crystal & symmetry & case & theory & remark & result \\
\hline
Ni$_{6}$Y$_{2}$B & Fm$\bar{3}$m, No. 225 & (111) facet, 17.8 Å thin film & vdW-DF3-opt2 & doubtful: it includes the strain energy of another functional's geometry & surface energy σ 1.54 J m⁻² \\
Ga5PAs2Sb2 & I-4m2 & (100) surface, 8.2 Å film & HSE06 & - & IP 5.04 eV \\
Pb7S5Se2 & P-1 & - & SG4 & doubtful: the gap is so narrow that the bands may be inverted & electron effective mass m* 0.13 m_0 \\
CaMn2NP & Cmcm & (100) surface, 3.6 Å film & HSE06 & doubtful: it includes the strain energy of another functional's geometry & surface energy σ 0.77 J m⁻² \\
Ti3InS6 & R-3 & - & rev-vdW-DF2 & - & density of electronic states g(E) within roughly 0.2 eV on either side of the Fermi level 0.425 states/eV per atom \\
Co$_{2}$CaSi$_{2}$ & I4/mmm, No. 139 & (100) facet, 7.7 Å thin film & r²SCAN & - & work function φ 4.10 eV \\
Lu$_{2}$C$_{3}$N$_{6}$ & R32, No. 155 & - & r²SCAN & - & computed largest energy gap near the Fermi level 4.051 eV; computed energy gap between occupied and unoccupied states 4.051 eV \\
CdZn3S2Te2 & P3m1 & (11-20) surface, 6.2 Å film & r2SCAN+SOC & - & IP 5.68 eV \\